Computed values

Calculations on orthorhombic V6CrRu5 (space group Immm) with LDA (remark: doubtful: it includes the strain energy of another functional's geometry) yield an energy of formation of -0.2 eV per atom.
With r2SCAN, we obtain for monoclinic Ti3VMoC5 (space group Cm) an energy of formation of -0.8 eV per atom.
With HSE06, we obtain for monoclinic Cr3W2 (space group C2/m) (remark: doubtful: it includes the strain energy of another functional's geometry) an energy of formation of 0.7 eV per atom.
With r2SCAN, we obtain for orthorhombic ordered Ba0.5Sr0.5RhCoSn2 (space group Imma) an energy of formation of -0.3 eV per atom.
With PBEsol+D3(BJ), we obtain for triclinic Cu3AgGe2S6 (space group P1) (remark: doubtful: it includes the strain energy of another functional's geometry) an energy of formation of -0.3 eV per atom.
Calculations on In5AlAs2P2Sb2 (space group Pm) with LDA (remark: doubtful: it includes the strain energy of another functional's geometry) yield an energy of formation of -0.2 eV per atom.
Calculations on tetragonal MgAg2Cu (space group I-4m2) with LDA (remark: doubtful: it includes the strain energy of another functional's geometry) yield an energy of formation of -0.1 eV per atom.
With rVV10, we obtain for a 2D sheet of rhombohedral MgS2C2O6F6 (space group R-3) (number of layers: 1) an energy of formation of -1.7 eV per atom.
Calculations on monoclinic SrCuInSe3 (space group P21/m) with PET-MAD-S 1.6+D3(BJ) (machine-learned potential) yield an energy of formation of -1.1 eV per atom.
With r2SCAN+D4+SOC, we obtain for monoclinic Ba8AuIn2 (space group C2/m) (remark: doubtful: it includes the strain energy of another functional's geometry) an energy of formation of -0.4 eV per atom.
With HSE06, we obtain for tetragonal Ca5ZnIn4 (space group P4/mmm) (remark: doubtful: it includes the strain energy of another functional's geometry) an energy of formation of -0.4 eV per atom.
Calculations on triclinic Na8Mo2N4SO3 (space group P1) with r2SCAN yield an energy of formation of -1.2 eV per atom.